Within transition-state theory on ωB97M-V//PBE0-D3(BJ), the gas-phase reaction TeH(iPr) → Te + C3H8 (remark: not checked against measurements; the products need a change of spin) is found to have a log10 of the high-pressure rate constant in s⁻¹ (200 °C) of -4.6, a log10 of the high-pressure rate constant in s⁻¹ (300 °C) of -1.5 and a log10 of the high-pressure rate constant in s⁻¹ (400 °C) of 0.6.

Within transition-state theory on ωB97M(2)//PBE0-D3(BJ), the gas-phase reaction S(NEt2)2 → S(NHEt)(NEt2) + C2H4 (remark: not checked against measurements) is found to have a log10 of the high-pressure rate constant in s⁻¹ (200 °C) of -18.1, a log10 of the high-pressure rate constant in s⁻¹ (300 °C) of -12.6 and a log10 of the high-pressure rate constant in s⁻¹ (400 °C) of -8.7.